## PtCo3Si4 (space group Amm2)
r2SCAN results
DOS within ~0.2 eV of EF: 0.302 states/eV per atom
spin polarization around the Fermi energy: -44.83 %
largest atomic spin magnetic moment: 0.802 μB

## NbWSi₂ (space group Pmmm, #47), at 3 GPa
WC results
DOS within ~0.2 eV of EF: 0.559 states/eV per atom
⟨vF⟩: 6.455 10⁵ m/s

## VNb₂CN₂ (space group P-6m2, #187)
r2SCAN results
DOS within ~0.2 eV of EF: 0.410 states/eV per atom

## 2H-niobium disulfide, at 2 GPa
PBE results
DOS within ~0.2 eV of EF: 0.854 states/eV per atom